Calculated properties

DFT (PBEsol) run on AuCr2GaO4 (#12), rhodium substitutional on chromium (Rh_Cr), -1% biaxial strain in the (001) plane (indexed on the ordered cell), 25% Rh doping (remark: not the ground state) finished: lattice constant a = 12.50 Å, lattice constant b = 2.898 Å, lattice constant c = 5.107 Å, mean distance from the doped site to its 6 nearest neighbours = 2.018 Å, change in volume per atom = 1.015 %
DFT (PBEsol) run on Cd2Zn4S5Se (#156), copper substitutional on cadmium (Cu_Cd) (next to 1 S and 3 Se), 1 of 6 replaced finished: lattice constant a = 3.867 Å, lattice constant c = 19.38 Å, mean distance from the doped site to its 4 nearest neighbours = 2.311 Å, change in volume per atom = -2.147 %
DFT (PBEsol) run on MgZn5S6 (#156), gallium substitutional on zinc (Ga_Zn) (site 4 of 5), 6.67% Ga doping finished: lattice constant a = 3.829 Å, lattice constant c = 18.85 Å, mean distance from the doped site to its 4 nearest neighbours = 2.453 Å, change in volume per atom = 1.316 %
DFT (PBEsol) run on Ga3AlO6 (#8), nitrogen substitutional on oxygen (N_O) (site 3 of 6), 8.33% N doping finished: lattice constant a = 12.25 Å, lattice constant b = 3.012 Å, lattice constant c = 5.786 Å, mean distance from the doped site to its 4 nearest neighbours = 1.999 Å, change in volume per atom = 1.042 %
PBE+D3(BJ) run on Pt3Se4Te2 (P3m1) finished: lattice constant a = 3.876 Å, lattice constant c = 14.56 Å
DFT (r2SCAN) run on Ga5AlN6 (P31m), C substituting for N (site 3 of 3), 16.7% C finished: lattice constant a = 5.522 Å, lattice constant c = 5.228 Å, mean distance from the doped site to its 4 nearest neighbours = 1.964 Å, change in volume per atom = 2.216 %
rev-vdW-DF2 run on TaMoSTe3 (#156), bismuth substitutional on tellurium (Bi_Te) (site 3 of 3), 16.7% Bi doping finished: lattice constant a = 3.483 Å, lattice constant c = 13.79 Å, mean distance from the doped site to its 3 nearest neighbours = 2.963 Å, change in volume per atom = -0.352 %
DFT (PBE) run on Pb3Hf3N8 (Imm2), C substituting for N (site 4 of 4), 1 in 16 finished: lattice constant a = 6.625 Å, lattice constant b = 6.588 Å, lattice constant c = 9.568 Å, mean distance from the doped site to its 4 nearest neighbours = 2.327 Å, change in volume per atom = 1.053 %